T′-phase lanthanum cuprate, substitutional calcium on the copper site (CaCu), 1 out of 5 by HSE06 (remark: doubtful: it includes the strain energy of another functional's geometry) => substitution energy -4.3 eV
Cr<sub>8</sub>Ru<sub>5</sub>, (10-11) thin film, t ≈ 8 Å, outermost Cr atoms replaced with Fe by r²SCAN (remark: doubtful) => net moment 0.1 μB/atom
CdHgSSe (Cm), neutral Se vacancy (next to 3 Cd and 1 Hg), 32-atom cell, from the pure elements by SevenNet-l3i5+D3(BJ) (machine-learned potential) => defect formation energy 1.9 eV
(110) Rb<sub>2</sub>VF<sub>2</sub>Cl<sub>4</sub> surface (C2/m), 11.2 Å thick by r²SCAN => largest spin moment on one atom 0.800 μB
MoCo<sub>2</sub>, (001) thin film, t<sub>film</sub> ≈ 8 Å, surface ∥ parent {0001}_hex by HSE06 (remark: doubtful) => work function 4.7 eV
ordered PtSe<sub>1.5</sub>Te<sub>0.5</sub> (Pm) by r²SCAN => density of states within about 0.4 eV of the Fermi level 0.276 states/eV per atom
Co2FeAl (Fm-3m), Ga substituting for Al, 1 in 8 by PBEsol => density of states within about 0.4 eV of the Fermi level 0.448 states/eV per atom, spin polarisation near the Fermi level -4.04 %, net spin moment of the cell 39.69 μB, largest spin moment on one atom 2.747 μB
Fe12Ir2AlSn (P2/m) by HSE06 => density of states within about 0.4 eV of the Fermi level 0.253 states/eV per atom, spin polarisation near the Fermi level 0.23 %, largest spin moment on one atom 3.353 μB, energy of mixing from Fe6IrAl and Fe6IrSn in the R-3m structure 2.820 meV/atom
CuInAl<sub>4</sub>O<sub>8</sub> (F-43m), neutral antisite copper on the indium sublattice (CuIn), 56-atom supercell, referenced to the pure elements by r²SCAN => defect formation energy 1.2 eV
Ru<sub>3</sub>Co<sub>3</sub>Ge<sub>2</sub>Si<sub>4</sub> (Amm2), neutral cobalt vacancy (VCo) (site 2 of 3), 36-atom simulation cell by HSE06 => density of states within about 0.4 eV of the Fermi level 0.231 states/eV per atom, spin polarisation near the Fermi level 32.16 %, net spin moment of the cell 8.154 μB, largest spin moment on one atom 1.397 μB
ordered Mg<sub>0.4</sub>Hg<sub>0.2</sub>Zn<sub>0.4</sub>S (Cm), neutral magnesium vacancy (VMg) (site 1 of 2), 30-atom simulation cell by DD-r²SCANH (remark: doubtful: the moment doesn't fit the electron count, so bands are partly filled on this k-mesh) => calculated widest gap near the Fermi level 2.183 eV, calculated gap between filled and empty levels 0.000 eV, net spin moment of the cell 1 μB, largest spin moment on one atom 0.421 μB
Ba<sub>2</sub>Pd<sub>4</sub>SnSb<sub>3</sub> (P-4m2), neutral barium vacancy (VBa), 30-atom supercell, referenced to the pure elements by SevenNet-0 (machine-learned potential) => defect formation energy 3.2 eV
Cu<sub>3</sub>Ga<sub>3</sub>Se<sub>2</sub>Te<sub>4</sub> (C2), substitutional nickel on the copper site (NiCu) (site 1 of 3), 1 out of 6 by r²SCAN => net spin moment of the cell 1 μB, largest spin moment on one atom 0.841 μB
CaZrSiGeO<sub>7</sub> (P1) by r²SCAN => density 3.990 g/cm³, mean distance to the nearest neighbour 1.768 Å, lattice constant a 4.787 Å, lattice constant b 5.590 Å, lattice constant c 5.600 Å, mean distance from Si to its 4 nearest neighbours 1.636 Å
(11-20) ordered In<sub>0.6</sub>Al<sub>0.4</sub>Sb surface (R3m), 9.0 Å thick by TASK => ionization energy 4.9 eV
(10-11) Ge<sub>5</sub>Si surface (P-62m), 8.8-Å-thick slab passivated with hydrogen by HSE06 => calculated smallest direct gap 2.137 eV, surface energy relative to the bulk and H2 molecules 0.341 J/m²
NpOSe (P4/nmm), neutral neptunium vacancy (VNp), 24-atom simulation cell by r²SCAN => net spin moment of the cell 17.9 μB, largest spin moment on one atom 2.927 μB
NbRhAu (I4mm), (110) surface, 4.7 Å film by r²SCAN => density of states within about 0.2 eV of the Fermi level 0.759 states/eV per atom
(100) MgLaSn surface (P4/nmm), 18.4 Å thick by r²SCAN => calculated band gap 0.0 eV
(100) Nb<sub>2</sub>WMo<sub>8</sub> surface (C2/m), 7.8 Å thick by HSE06 => work function 3.9 eV
Ta3Nb4Co6 (R-3m) by PBEsol => elastic constant C33 406.1 GPa, elastic constant C44 89.11 GPa, Poisson's ratio (Hill average) 0.297, longitudinal speed of sound in a polycrystal 5.770 km/s, transverse speed of sound in a polycrystal 3.102 km/s, elastic Debye temperature 429.4 K
PdP<sub>3</sub> (palladium triphosphide) (Im-3) by TM => density of states within about 0.4 eV of the Fermi level 0.395 states/eV per atom
LaRu2Si2N (I4/mmm), Ge substituting for Si, 5.56% Ge by HSE06 => density of states within about 0.4 eV of the Fermi level 0.184 states/eV per atom
pilsenite (Bi4Te3) (R-3m), (11-20) surface, 4.5 Å film by PBEsol (remark: doubtful) => work function 4.0 eV
(110) RuNi<sub>4</sub>Al<sub>5</sub> surface (P4/mmm), 4.1 Å thick by HSE06 (remark: doubtful: it includes the strain energy of another functional's geometry) => surface energy 2.0 J/m2
CoGa<sub>2</sub>Al<sub>6</sub> (P31m), neutral gallium vacancy (VGa), 54-atom simulation cell by r²SCAN+SOC => density of states within about 0.4 eV of the Fermi level 0.325 states/eV per atom
Mo<sub>2</sub>VSnS<sub>8</sub> (Imm2) by HSEsol => density of states within about 0.4 eV of the Fermi level 0.136 states/eV per atom, spin polarisation near the Fermi level 36.40 %, largest spin moment on one atom 1.265 μB
BaMgBiH (P3m1) by r²SCANh => calculated widest gap near the Fermi level 2.321 eV, calculated gap between filled and empty levels 2.321 eV
(10-10) Y<sub>3</sub>Rh<sub>2</sub>Au<sub>3</sub> surface (P-62m), 12.3 Å thick by HSE06 => work function 3.4 eV
Ti<sub>2</sub>SiO<sub>6</sub> (Cc) by HSE06 => calculated band gap 5.4 eV
Ag2AsS3 (Imm2), (010) surface, 17.1 Å film by r²SCAN (remark: doubtful) => surface energy 0.3 J/m2
Rb6TeSF2 (Fm-3m) by B3PW91 => bulk modulus 20 GPa